1. NiAs-type AlP (space group P63/mmc): r2SCAN relative area of the {0001} form in the equilibrium morphology 0.0 %
2. chalcopyrite CdSiAs2 (space group I-42d): QSGW with the vertex QP energy gap at the vertex-corrected QSGW level 1.53 eV, Eg^dir (QSGW + vertex) 1.53 eV [experiment: band gap = 1.6 eV, band gap = 1.51 eV (chalcopyrite)]